Calculations on trigonal Ca2Ga7Mg12 in P-3 with r2SCAN meta-GGA yield a cell volume per atom of 21.1 Å3/atom.